- additional magnesium atom in the amorphous Ru₈₀P₂₀ matrix, relaxed from the largest voids, mean over sites: r2SCAN meta-GGA (remark: this method missed its lab check; a learned potential made the glass; other atoms move most in some hops; some hops end in hardly any well; single hops understate the barrier to diffusion) barrier of the easiest single hop 1.34 eV